Sr2Pt2Zn (Immm)
functional: r2SCAN meta-GGA
Drude plasma frequency: 4.71 eV
square root of the mean-square Fermi velocity: 6.72 ×10⁵ m/s
ρ0λ product: 15.7 ×10⁻¹⁶ Ω m²
smallest intraband plasma frequency: 3.73 eV
ωp,max: 5.44 eV
electrical resistivity times electron mean free path (ρ·λ) for transport along the best axis: 12.0 ×10⁻¹⁶ Ω m²

C14 ZrFe2
functional: r2SCAN meta-GGA
Drude plasma frequency: 3.18 eV
square root of the mean-square Fermi velocity: 3.19 ×10⁵ m/s
ρ0λ product: 16.4 ×10⁻¹⁶ Ω m²
smallest intraband plasma frequency: 2.91 eV
ωp,max: 3.67 eV
electrical resistivity times electron mean free path (ρ·λ) for transport along the best axis: 12.0 ×10⁻¹⁶ Ω m²

La2TiZnAs2O2 (P-4m2, no. 115)
functional: r2SCAN meta-GGA
Drude plasma frequency: 1.89 eV
square root of the mean-square Fermi velocity: 2.34 ×10⁵ m/s
ρ0λ product: 33.6 ×10⁻¹⁶ Ω m²
smallest intraband plasma frequency: 0.43 eV
ωp,max: 2.29 eV
electrical resistivity times electron mean free path (ρ·λ) for transport along the best axis: 22.9 ×10⁻¹⁶ Ω m²

YMn2BC (Cm, no. 8)
functional: r2SCAN meta-GGA
Drude plasma frequency: 1.90 eV
square root of the mean-square Fermi velocity: 2.45 ×10⁵ m/s
ρ0λ product: 36.7 ×10⁻¹⁶ Ω m²
smallest intraband plasma frequency: 1.12 eV
ωp,max: 2.46 eV
electrical resistivity times electron mean free path (ρ·λ) for transport along the best axis: 23.5 ×10⁻¹⁶ Ω m²

Ba2Mg3Ge4 (C2/m, no. 12)
functional: r2SCAN meta-GGA
Drude plasma frequency: 1.90 eV
square root of the mean-square Fermi velocity: 3.39 ×10⁵ m/s
ρ0λ product: 50.6 ×10⁻¹⁶ Ω m²
smallest intraband plasma frequency: 1.51 eV
ωp,max: 2.16 eV
electrical resistivity times electron mean free path (ρ·λ) for transport along the best axis: 36.8 ×10⁻¹⁶ Ω m²

FeNiGaAl (Pmmm)
functional: r2SCAN meta-GGA
Drude plasma frequency: 2.28 eV
square root of the mean-square Fermi velocity: 2.78 ×10⁵ m/s
ρ0λ product: 28.7 ×10⁻¹⁶ Ω m²
smallest intraband plasma frequency: 1.86 eV
ωp,max: 2.59 eV
electrical resistivity times electron mean free path (ρ·λ) for transport along the best axis: 22.4 ×10⁻¹⁶ Ω m²

AgGe5Te6 (C2/m, no. 12)
functional: r2SCAN+rVV10
Drude plasma frequency: 3.65 eV
square root of the mean-square Fermi velocity: 5.51 ×10⁵ m/s
ρ0λ product: 21.5 ×10⁻¹⁶ Ω m²
smallest intraband plasma frequency: 3.34 eV
ωp,max: 4.13 eV
electrical resistivity times electron mean free path (ρ·λ) for transport along the best axis: 17.6 ×10⁻¹⁶ Ω m²

Ti2CoIr2CuAl2 (P-4m2, no. 115)
functional: r2SCAN meta-GGA
Drude plasma frequency: 3.52 eV
square root of the mean-square Fermi velocity: 3.39 ×10⁵ m/s
ρ0λ product: 14.1 ×10⁻¹⁶ Ω m²
smallest intraband plasma frequency: 3.41 eV
ωp,max: 3.57 eV
electrical resistivity times electron mean free path (ρ·λ) for transport along the best axis: 13.8 ×10⁻¹⁶ Ω m²

PrRh3B2 (P6/mmm, no. 191)
functional: r2SCAN meta-GGA
Drude plasma frequency: 4.83 eV
square root of the mean-square Fermi velocity: 4.75 ×10⁵ m/s
ρ0λ product: 11.1 ×10⁻¹⁶ Ω m²
smallest intraband plasma frequency: 3.25 eV
ωp,max: 7.00 eV
electrical resistivity times electron mean free path (ρ·λ) for transport along the best axis: 5.50 ×10⁻¹⁶ Ω m²

Cu3In (Pmmn, no. 59)
functional: r2SCAN meta-GGA
Drude plasma frequency: 8.12 eV
square root of the mean-square Fermi velocity: 10.6 ×10⁵ m/s
ρ0λ product: 8.26 ×10⁻¹⁶ Ω m²
smallest intraband plasma frequency: 7.62 eV
ωp,max: 8.68 eV
electrical resistivity times electron mean free path (ρ·λ) for transport along the best axis: 7.61 ×10⁻¹⁶ Ω m²

ZrNi2Pd (P4/mmm, no. 123)
functional: r2SCAN meta-GGA
Drude plasma frequency: 2.41 eV
square root of the mean-square Fermi velocity: 2.65 ×10⁵ m/s
ρ0λ product: 39.9 ×10⁻¹⁶ Ω m²
smallest intraband plasma frequency: 2.08 eV
ωp,max: 2.56 eV
electrical resistivity times electron mean free path (ρ·λ) for transport along the best axis: 33.1 ×10⁻¹⁶ Ω m²

Ti8Sb (I4/mmm, no. 139)
functional: r2SCAN meta-GGA
Drude plasma frequency: 2.52 eV
square root of the mean-square Fermi velocity: 1.98 ×10⁵ m/s
ρ0λ product: 16.5 ×10⁻¹⁶ Ω m²
smallest intraband plasma frequency: 2.47 eV
ωp,max: 2.55 eV
electrical resistivity times electron mean free path (ρ·λ) for transport along the best axis: 16.5 ×10⁻¹⁶ Ω m²

Ti2NbNi2Zn2 (R-3m, no. 166)
functional: r2SCAN meta-GGA
Drude plasma frequency: 3.49 eV
square root of the mean-square Fermi velocity: 3.28 ×10⁵ m/s
ρ0λ product: 14.0 ×10⁻¹⁶ Ω m²
smallest intraband plasma frequency: 3.43 eV
ωp,max: 3.59 eV
electrical resistivity times electron mean free path (ρ·λ) for transport along the best axis: 13.4 ×10⁻¹⁶ Ω m²

BaNi (P6_3/mmc, no. 194)
functional: r2SCAN+rVV10
Drude plasma frequency: 2.19 eV
square root of the mean-square Fermi velocity: 2.97 ×10⁵ m/s
ρ0λ product: 34.5 ×10⁻¹⁶ Ω m²
smallest intraband plasma frequency: 1.73 eV
ωp,max: 2.39 eV
electrical resistivity times electron mean free path (ρ·λ) for transport along the best axis: 28.1 ×10⁻¹⁶ Ω m²

Y2Ir5P2 (P4/mmm, no. 123)
functional: r2SCAN meta-GGA
Drude plasma frequency: 3.20 eV
square root of the mean-square Fermi velocity: 4.65 ×10⁵ m/s
ρ0λ product: 24.0 ×10⁻¹⁶ Ω m²
smallest intraband plasma frequency: 2.78 eV
ωp,max: 3.39 eV
electrical resistivity times electron mean free path (ρ·λ) for transport along the best axis: 20.7 ×10⁻¹⁶ Ω m²

Ca2YAg2 (P4/mbm, no. 127)
functional: r2SCAN meta-GGA
Drude plasma frequency: 2.58 eV
square root of the mean-square Fermi velocity: 3.67 ×10⁵ m/s
ρ0λ product: 30.0 ×10⁻¹⁶ Ω m²
smallest intraband plasma frequency: 2.07 eV
ωp,max: 3.37 eV
electrical resistivity times electron mean free path (ρ·λ) for transport along the best axis: 19.3 ×10⁻¹⁶ Ω m²

ScBe5 (P6/mmm)
functional: r2SCAN meta-GGA
Drude plasma frequency: 5.36 eV
square root of the mean-square Fermi velocity: 6.92 ×10⁵ m/s
ρ0λ product: 12.1 ×10⁻¹⁶ Ω m²
smallest intraband plasma frequency: 5.26 eV
ωp,max: 5.54 eV
electrical resistivity times electron mean free path (ρ·λ) for transport along the best axis: 11.6 ×10⁻¹⁶ Ω m²

FeCo2Pt5 (Pbam, no. 55)
functional: r2SCAN meta-GGA
Drude plasma frequency: 4.36 eV
square root of the mean-square Fermi velocity: 3.98 ×10⁵ m/s
ρ0λ product: 12.8 ×10⁻¹⁶ Ω m²
smallest intraband plasma frequency: 4.05 eV
ωp,max: 4.53 eV
electrical resistivity times electron mean free path (ρ·λ) for transport along the best axis: 10.8 ×10⁻¹⁶ Ω m²

Pd8GeBi2 (C2/m, no. 12)
functional: r2SCAN meta-GGA
Drude plasma frequency: 3.91 eV
square root of the mean-square Fermi velocity: 5.38 ×10⁵ m/s
ρ0λ product: 18.4 ×10⁻¹⁶ Ω m²
smallest intraband plasma frequency: 3.31 eV
ωp,max: 4.44 eV
electrical resistivity times electron mean free path (ρ·λ) for transport along the best axis: 14.8 ×10⁻¹⁶ Ω m²

BaRh6As4 (P-6m2, no. 187)
functional: r2SCAN meta-GGA
Drude plasma frequency: 3.18 eV
square root of the mean-square Fermi velocity: 3.70 ×10⁵ m/s
ρ0λ product: 18.9 ×10⁻¹⁶ Ω m²
smallest intraband plasma frequency: 3.15 eV
ωp,max: 3.24 eV
electrical resistivity times electron mean free path (ρ·λ) for transport along the best axis: 18.2 ×10⁻¹⁶ Ω m²

Sc4IrGe8 (Pmm2, no. 25)
functional: r2SCAN meta-GGA
Drude plasma frequency: 3.66 eV
square root of the mean-square Fermi velocity: 5.03 ×10⁵ m/s
ρ0λ product: 20.0 ×10⁻¹⁶ Ω m²
smallest intraband plasma frequency: 1.95 eV
ωp,max: 4.59 eV
electrical resistivity times electron mean free path (ρ·λ) for transport along the best axis: 12.8 ×10⁻¹⁶ Ω m²

NbVMnNi9 (R3m)
functional: r2SCAN meta-GGA
Drude plasma frequency: 1.99 eV
square root of the mean-square Fermi velocity: 2.01 ×10⁵ m/s
ρ0λ product: 37.9 ×10⁻¹⁶ Ω m²
smallest intraband plasma frequency: 1.57 eV
ωp,max: 2.17 eV
electrical resistivity times electron mean free path (ρ·λ) for transport along the best axis: 32.7 ×10⁻¹⁶ Ω m²

Mg5Cu6Al (Immm, no. 71)
functional: r2SCAN meta-GGA
Drude plasma frequency: 7.28 eV
square root of the mean-square Fermi velocity: 11.0 ×10⁵ m/s
ρ0λ product: 10.5 ×10⁻¹⁶ Ω m²
smallest intraband plasma frequency: 6.92 eV
ωp,max: 7.55 eV
electrical resistivity times electron mean free path (ρ·λ) for transport along the best axis: 9.68 ×10⁻¹⁶ Ω m²

Ca3AgGa (Cmcm)
functional: r2SCAN meta-GGA
Drude plasma frequency: 3.93 eV
square root of the mean-square Fermi velocity: 4.96 ×10⁵ m/s
ρ0λ product: 17.1 ×10⁻¹⁶ Ω m²
smallest intraband plasma frequency: 3.32 eV
ωp,max: 4.34 eV
electrical resistivity times electron mean free path (ρ·λ) for transport along the best axis: 14.4 ×10⁻¹⁶ Ω m²